Crystal & Space group & Method & Other spins edge below the valence band top [eV] & Other spins edge above the conduction band bottom [eV] \\
\hline
FeTi2(PO4)3 & R-3c & r²SCAN+U & 1.65 & 1.20 \\
C$_6$H$_{24}$Ba$_2$N$_2$NiO$_{24}$ & P-1 & r²SCAN+U+rVV10 & 0.56 & 0.00 \\
C12H24Cl2N4NiO18Sr2 & P-1 & r²SCAN+U+rVV10 & 0.43 & 0.02 \\
RbLiUCl$_5$ & C2/c & r²SCAN+U & 3.21 & 0.48 \\
C$_{26}$H$_{32}$N$_6$NiO$_8$ & P-1 & r²SCAN+rVV10 & 0.31 & 0.32 \\
GdYCr$_2$O$_8$ & I-4m2 & r²SCAN+U & 2.19 & 0.81 \\
ZnVO$_3$ & P-1 & r²SCAN+U & 1.87 & 0.62 \\
blödite-type Na$_2$Mn(SO$_4$)$_2$·4H$_2$O & - & r²SCAN+U & 1.33 & 0.18 \\
Ca$_2$Fe$_3$Sb(PO$_4$)$_6$ & R3 & r²SCAN+U & 0.06 & 0.10 \\
ZnUF$_6$ & C2/m & r²SCAN+U & 2.81 & 0.77 \\
Na$_2$Ti$_3$Cl$_8$ & C2/m & r²SCAN+U & 0.09 & 0.07 \\
CsCeP$_2$S$_6$ & P2$_1$/c & r²SCAN+rVV10 & 0.01 & 0.04 \\